Calculated properties

Compound & Symmetry & System & Method & Remark & Result \\
\hline
WMo2Se2S4 & P3m1 & holes & r2SCAN + spin-orbit coupling & The undoped crystal's own electrons and holes change the coefficient by 10 μV/K or more up to 10¹⁹ per cm³ at 900 K, and the second set's often at heavier doping and lower temperature too. Those values hang on the gap, and on giving electrons and holes the same relaxation time. r2SCAN usually makes a gap too narrow. HSE06 gives these bands a gap of 1.08 eV & largest ratio of power factor to scattering time at 300 K 5.4 ×10¹⁰ W/(m K² s); largest ratio of power factor to scattering time at 600 K 15 ×10¹⁰ W/(m K² s); largest ratio of power factor to scattering time at 900 K 26 ×10¹⁰ W/(m K² s) \\
MgS & R3m, No. 160 & holes & HSE06 + spin-orbit coupling & - & largest ratio of power factor to scattering time at 600 K 38 ×10¹⁰ W/(m K² s) \\
YInO₃ & P6₃cm, No. 185 & holes & r2SCAN + spin-orbit coupling & - & largest ratio of power factor to scattering time at 600 K 40 ×10¹⁰ W/(m K² s); largest ratio of power factor to scattering time at 900 K 42 ×10¹⁰ W/(m K² s) \\
Bi4GeTe7 & P-3m1 & electrons & HSE06 + spin-orbit coupling & - & maximum PF/τ at 300 K with a Seebeck coefficient of at least 100 μV/K in magnitude 1.8 ×10¹⁰ W/(m K² s); maximum PF/τ at 600 K with a Seebeck coefficient of at least 100 μV/K in magnitude 7.3 ×10¹⁰ W/(m K² s); maximum PF/τ at 900 K with a Seebeck coefficient of at least 100 μV/K in magnitude 13 ×10¹⁰ W/(m K² s) \\
half-Heusler TaFeSb & F-43m & holes & HSE06 + spin-orbit coupling & - & largest ratio of power factor to scattering time at 300 K 31 ×10¹⁰ W/(m K² s); largest ratio of power factor to scattering time at 600 K 83 ×10¹⁰ W/(m K² s); largest ratio of power factor to scattering time at 900 K 130 ×10¹⁰ W/(m K² s) \\
InAsO₃ & R3m, No. 160 & holes & HSE06 + spin-orbit coupling & - & largest ratio of power factor to scattering time at 300 K 30 ×10¹⁰ W/(m K² s); largest ratio of power factor to scattering time at 600 K 40 ×10¹⁰ W/(m K² s); largest ratio of power factor to scattering time at 900 K 40 ×10¹⁰ W/(m K² s) \\
CaAu₂F₁₂ & C2, No. 5 & electrons & r2SCAN + spin-orbit coupling & The electrons are so heavy that they may hop rather than move in bands, which the calculation assumes & largest ratio of power factor to scattering time at 300 K 9.5 ×10¹⁰ W/(m K² s); largest ratio of power factor to scattering time at 600 K 9.2 ×10¹⁰ W/(m K² s); largest ratio of power factor to scattering time at 900 K 7.6 ×10¹⁰ W/(m K² s) \\
Bi₂Ge₃Se₆ & R3m, No. 160 & holes & r2SCAN + spin-orbit coupling & The undoped crystal's own electrons and holes change the coefficient by 10 μV/K or more up to 10²⁰ per cm³ at 300 K, up to 10²¹ at 600 K and up to 10²¹ at 900 K, and the second set's often at heavier doping and lower temperature too. Those values, of which some even have their sign reversed, hang on the overlap, and on giving electrons and holes the same relaxation time. r2SCAN can close a real gap. HSE06 gives these bands no gap & largest ratio of power factor to scattering time at 300 K 0.013 ×10¹⁰ W/(m K² s); largest ratio of power factor to scattering time at 600 K 0.0047 ×10¹⁰ W/(m K² s); largest ratio of power factor to scattering time at 900 K 0.17 ×10¹⁰ W/(m K² s) \\
AgAlO₂ & P6₃/mmc, No. 194 & electrons & HSE06 + spin-orbit coupling & - & largest ratio of power factor to scattering time at 900 K 22 ×10¹⁰ W/(m K² s) \\
Rb2C2O4 & Pbam & holes & HSE06 + spin-orbit coupling & The holes are so heavy that they may hop rather than move in bands, which the calculation assumes & largest ratio of power factor to scattering time at 300 K 12 ×10¹⁰ W/(m K² s); largest ratio of power factor to scattering time at 600 K 13 ×10¹⁰ W/(m K² s); largest ratio of power factor to scattering time at 900 K 11 ×10¹⁰ W/(m K² s) \\
Ba₂Zn₂Sb₂O & P6₃/mmc, No. 194 & holes & r2SCAN + spin-orbit coupling & The undoped crystal's own electrons and holes change the coefficient by 10 μV/K or more up to 10¹⁹ per cm³ at 900 K, and the second set's often at heavier doping and lower temperature too. Those values hang on the gap, and on giving electrons and holes the same relaxation time. r2SCAN usually makes a gap too narrow. HSE06 gives these bands a gap of 0.85 eV & largest ratio of power factor to scattering time at 300 K 3.0 ×10¹⁰ W/(m K² s); largest ratio of power factor to scattering time at 600 K 9.1 ×10¹⁰ W/(m K² s); largest ratio of power factor to scattering time at 900 K 16 ×10¹⁰ W/(m K² s) \\
K2ThF6 & P-62m & holes & HSE06 + spin-orbit coupling & The holes are so heavy that they may hop rather than move in bands, which the calculation assumes & largest ratio of power factor to scattering time at 300 K 9.2 ×10¹⁰ W/(m K² s); largest ratio of power factor to scattering time at 600 K 10 ×10¹⁰ W/(m K² s); largest ratio of power factor to scattering time at 900 K 10 ×10¹⁰ W/(m K² s) \\
AgPdRhO₄ & Imma, No. 74 & holes & HSE06 + spin-orbit coupling & - & largest ratio of power factor to scattering time at 300 K 14 ×10¹⁰ W/(m K² s); largest ratio of power factor to scattering time at 600 K 27 ×10¹⁰ W/(m K² s); largest ratio of power factor to scattering time at 900 K 34 ×10¹⁰ W/(m K² s) \\
CdAl₄As₄Se & R3m, No. 160 & holes & HSE06 + spin-orbit coupling & - & maximum PF/τ at 600 K with a Seebeck coefficient of at least 100 μV/K in magnitude 22 ×10¹⁰ W/(m K² s) \\
Sr₂CuZn₂P₃ & P6₃/mmc, No. 194 & electrons & HSE06 + spin-orbit coupling & - & largest ratio of power factor to scattering time at 300 K 17 ×10¹⁰ W/(m K² s); largest ratio of power factor to scattering time at 600 K 51 ×10¹⁰ W/(m K² s); largest ratio of power factor to scattering time at 900 K 86 ×10¹⁰ W/(m K² s) \\
BiSbTe₃ & P2/m, No. 10 & electrons & HSE06 + spin-orbit coupling & - & largest ratio of power factor to scattering time at 600 K 11 ×10¹⁰ W/(m K² s); largest ratio of power factor to scattering time at 900 K 26 ×10¹⁰ W/(m K² s) \\